Calculated properties

With r²SCAN+U, we obtain for iron trifluoride (#5) a density of 3.51 g/cm³. Experimentally, FeF3 (R-3c) has a density of 3.52 g/cm³ (293 K).
Calculations on GeSiO₄ (#113) with r2SCAN yield a formation energy of -2.33 eV/atom.
With r²SCAN+rVV10, we obtain for GaTiAsO₆ (#7) a formation energy of -2.26 eV/atom.
Calculations on InSi₃N₅ (#33) with r2SCAN yield a calculated least direct gap of 2.99 eV.
Calculations on TaTcSb (#216) with r2SCAN yield a net magnetic moment of 0.00 μB/atom.
Calculations on Rb3BaNi2Ir2O12 (R3m) with r2SCAN yield a shear modulus of 38 GPa and a Young's modulus of 100 GPa.
With r²SCANh, we obtain for LiPbNdIrO₆ (#4) a density of 8.75 g/cm³.
Calculations on CaIr₂As₂ (#139) with r2SCAN yield a density of 10.02 g/cm³, a cohesive energy of 5.04 eV/atom and a states at Fermi level of 0.361 per eV per atom.